tetragonal (P42/nmc) HfO$_{2}$:Ca with Ca at a cation-site fraction of 6.25% and compensating V_O at an O-site fraction of 3.12% (clamped to the polar phase's (111) plane at -2% biaxial strain, in its own lowest orientation, one quasi-random Hf30Ca2O62 cell) was studied in r2SCAN+rVV10 (remark: the tetragonal cell is distorted, and is tetragonal only on average), where its average Bader charge per Ca atom equals 1.60 e, its average Bader charge per Hf atom equals 2.72 e and its average Bader charge per O atom equals -1.37 e.
Within r2SCAN+rVV10, calcium-doped Hf$_{0.5}$Zr$_{0.5}$O$_{2}$ in the polar Pca2_1 phase, Ca on 3.12% of cation sites with compensating V_O on 1.56% of O sites (clamped to the polar phase's (001) plane at 0% biaxial strain, in its own lowest orientation, one quasi-random Zr16Hf15CaO63 cell) is found to have an average Bader charge per Ca atom of 1.58 e, an average Bader charge per Hf atom of 2.73 e, an average Bader charge per Zr atom of 2.69 e and an average Bader charge per O atom of -1.36 e.
Within r2SCAN+rVV10, the P21/c monoclinic phase of HfO$_{2}$ with Ca dopants at 3.12% of cation sites and charge-neutralizing O vacancies at 1.56% of sites (clamped to the polar phase's (001) plane at +1% biaxial strain, in its own lowest orientation, one quasi-random Hf31CaO63 cell) is found to have an average Bader charge per Ca atom of 1.57 e, an average Bader charge per Hf atom of 2.72 e and an average Bader charge per O atom of -1.36 e.
Within r2SCAN+rVV10, antipolar orthorhombic (Pbca) ZrO2 with Ca on 3.12% of the cation sites and compensating vacancies on 1.56% of the O sites (clamped to the polar phase's (001) plane at -3% biaxial strain, in its own lowest orientation, one quasi-random Zr31CaO63 cell) is found to have an average Bader charge per Ca atom of 1.58 e, an average Bader charge per Zr atom of 2.68 e and an average Bader charge per O atom of -1.34 e.